Simulation summary

r2SCAN predicts that ordered Hf₀.₅Zr₀.₂₅Ti₀.₂₅O₂ [P-42m] (remark: doubtful: it includes the strain energy of another functional's geometry) has an E_mix (ref. HfZrO₄ and HfTiO₄, both Pban) of -8.920 meV per atom.